First-principles data

1. LuPdIn (space group P-62m), (11-21) surface: RPBE E<sub>ad</sub> of C using RPBE 2.80 eV, E<sub>ads</sub> of CH<sub>3</sub> (RPBE) 0.71 eV, RPBE adsorption energy of C relative to that of CH<sub>3</sub> 2.09 eV
2. Ir<sub>2</sub>AgAs<sub>2</sub>Cl (space group I4/mmm, tetragonal), face: (0 0 1): r2SCAN {001} Wulff area fraction 77 %
3. Sm<sub>3</sub>Au<sub>3</sub>Sb<sub>4</sub> (space group I-43d, cubic): r2SCAN volume per atom 25.0 Å³ per atom
4. BaHfTi2N4 (space group P4/nmm): PBEsol volume per atom 13.6 Å³ per atom
5. Sc3RuC4 (space group Immm): PBEsol modulus of rigidity 121 GPa, Young's modulus 301 GPa
6. Tl3LuInAlCl18 (space group P21212), (001) surface: HSE06, as a correction to r2SCAN+rVV10 ionisation energy calculated with HSE06 9.24 eV
7. LiTi<sub>6</sub>Nb<sub>12</sub>C<sub>15</sub>S<sub>6</sub> (space group P-31m, trigonal): r2SCAN modulus of rigidity 81 GPa, Young's modulus 197 GPa
8. TaWCN (001) (space group Pmm2, orthorhombic): r2SCAN E<sub>surf</sub> 2.96 J/m2
9. Li<sub>2</sub>TaNbO<sub>6</sub> (space group R3, rhombohedral): r2SCAN volume per atom 10.5 Å³ per atom
10. Ho<sub>3</sub>Cu<sub>3</sub>AlSi<sub>2</sub> (space group P-62m, hexagonal): r2SCAN density ρ 7.88 g/cm^3, decomposition energy (negative if stable) 66 meV/atom, N(E<sub>F</sub>) 0.36 per eV per atom
11. K<sub>3</sub>NbO<sub>3</sub>(O<sub>2</sub>) (space group Pnma, orthorhombic), (111) facet: r2SCAN E<sub>surf</sub> 0.30 J/m2
12. Hf<sub>3</sub>CoPt<sub>2</sub>Sn<sub>3</sub> (space group Imm2, orthorhombic): r2SCAN (remark: the magnetic order is undecided) magnetic moment 0.08 μB per atom